Calculated properties

4H-SiC (space group P63mc), B on Si's site next to interstitial O, in its lowest form at each charge / DD-r2SCAN (remark: not checked against measurements) / relaxation volume (charge 0) 5.7 Å³ / slope of the formation energy with tensile biaxial strain in the (001) plane (charge 0) -142 meV/% / slope of the formation energy with tensile strain under uniaxial stress along [100] (charge 0, minimum over orientations) -125 meV/% / slope of the formation energy with tensile strain under uniaxial stress along [100] (charge 0, maximum over orientations) 81 meV/%